Computed values

formula	symmetry	system	theory	volume [Å³/atom]
rhombohedral In2GaAlSe6	R3	-	DFT (PBE)	24.1
triclinic Be10ZnCdO12	P1	+3% biaxial strain in the (010) plane	MACE-MPA-0 (machine-learned potential)	8.5